Simulation summary

Within r²SCAN+U+rVV10, the (010) surface of Fe3(PO4)2·8H2O in C2/m (ending in 2 H over 2 O and 2 H) is found to have an energy per unit area to cleave the crystal of 40.7 meV/Å² and a tensile surface stress τ averaged over in-plane directions of -0.3 N/m. Zr on Sc's site in ScAl7N8 in Cm (in the growth that favours it most) was studied in r²SCAN with HSE06 band edges (remark: further charges may be stable), where its defect formation energy ΔHD,q (q = +1, EF = EV) equals -2.28 eV and its defect formation energy ΔHD,q (q = -1, EF = EV) equals 8.10 eV. The (101) facet of RuSi4P4 in P1 (a half layer of P termination above P and Si, from the bulk band edges) was studied in HSE06, where its EA equals 3.98 eV. Within r²SCAN with HSE06 band edges, N on O's site in Ca2TiSnSi2O10 in P-1 (site 2i at 0.1 0.68 0.87, in the growth that favours it most) (remark: further charges may be stable) is found to have a formation energy for EF in the middle of the band gap of 3.04 eV.